Computed values

the reaction Mo(PhEt)* → Mo* + PhEt* on Mo(110) precovered with 8.0 O per nm², 1.12 nm² cell, PhEt: ethylbenzene / r2SCAN+rVV10//rev-vdW-DF2 (remark: the same calculation in rev-vdW-DF2 missed its lab check on clean surfaces' barriers; the clean surface was searched harder than the layer; only an estimate, as no saddle converged; it binds differently on the clean surface) / TS energy shift, covered minus clean surface, gas-referenced: 2.74 eV
reaction Ru(C2H5)Cp(CO)2* → Ru(C2H5)(CO)2* + (Cp)* on Ru(0001) precovered with 7.5 NH per nm², cell cross-section 1.59 nm^2 / r2SCAN+rVV10//rev-vdW-DF2 (remark: the same calculation in rev-vdW-DF2 missed its lab check on clean surfaces' barriers; the clean surface's value is doubtful; it binds differently on the clean surface) / TS energy shift, covered minus clean surface, gas-referenced: 2.29 eV